Computed values

Task: estimate the r2SCAN result for silicon nitride (Si₃N₄) (P6₃/m) (β-Si3N4-type structure, in tension along [0001], other stresses relaxed).
Answer: length of the most stretched Si–N bond at 26.2% tensile strain 1.953 angstrom and length of the most stretched Si–N bond at 26.9% tensile strain 1.953 angstrom